DFT results

Q: What does HSE06-D3(BJ)//r2SCAN+rVV10 give for the reaction O-H* + SiH4 → O-SiH3* + H2 on amorphous Si2N2O (1.7 NH2/nm², 3.4 OH/nm², 3.4 NH/nm²) (1.18 nm² cell) (remark: not checked against measurements; its edge-sharing tetrahedra may be unusually reactive; one patch of a glass that a learned potential made; the slab has a lower form)?
A: The reaction energy from the separated reactants to the separated products is -1.00 eV.

Q: What does transition-state theory on r2SCAN+rVV10 give for the reaction C5H7O2* + H2 → Hacac + H* at a full inhibitor layer of acetylacetone (enol) (bound by Hacac + OH* → C5H7O2* + H2O; 2.8 per nm²) on Cu2O(100) with 5.6×10¹⁴ cm⁻² bridging OH (copper native oxide model) (1.43 nm² cell, gas at 10 Pa) (remark: this method missed its lab check on layers' densities and losses)?
A: The Arrhenius-form activation energy for release of the gaseous product from the surface at 250 °C is 0.55 eV, the log10 of the pre-exponential of the product desorption step in s⁻¹ at 250 °C is 17.7 and the 250 °C desorption rate constant of the gaseous product, as log10(k/s⁻¹) is 12.4.

Task: estimate the r2SCAN-D4//ωB97X-D3(BJ) result for the gas-phase dissociation SiPh(OMe) → Si(OMe) + Ph (remark: not checked against measurements).
Answer: bond cleavage energy at 0 K 3.43 eV

Task: estimate the harmonic transition-state theory on rev-vdW-DF2 result for CH3N(CH3)CH2CHCH2(ads) → N(CH3)2(ads) + CH2CHCH2(ads) on Al-terminated theta-CuAl2(001) (remark: this method missed its lab check on barriers).
Answer: base-10 logarithm of the forward reaction rate constant in s⁻¹ at 200 °C 4.9, base-10 logarithm of the forward reaction rate constant in s⁻¹ at 300 °C 6.5, base-10 logarithm of the forward reaction rate constant in s⁻¹ at 400 °C 7.6, lg(k_rev/s⁻¹) at 300 °C, site-normalised, unit coverages 0.1 and log10 of the probability of reaction per surface impingement from the gas at 300 °C 0.0